Computed values

compound & system & theory & remark & ΔΔE_ads vs. clean surface (positive = weaker binding) [eV] \\
\hline
CHOH adsorbed on (10-15)-oriented Ru precovered with ethylbenzene at 1.8 × 10¹⁴ molecules/cm² & 1.69 nm² cell, PhEt: ethylbenzene & r2SCAN+rVV10//rev-vdW-DF2 & the same calculation in rev-vdW-DF2 missed its lab check on clean surfaces; the clean surface's cell may differ in width & 0.05 \\
Si3H8 adsorbed on Si-terminated NbSi2(10-12) precovered with 16.3 F per nm² & 1.53 nm² cell & optB88-vdW//rev-vdW-DF2 & the same calculation in rev-vdW-DF2 missed its lab check on clean surfaces; the surface itself rearranges; the layer rearranges into a lower form than its reference; it may split as it lands; an adsorbed state may be short-lived; the layer has a lower arrangement that the search missed; may include a further rebuilding of the surface; it binds differently on the clean surface & 0.43 \\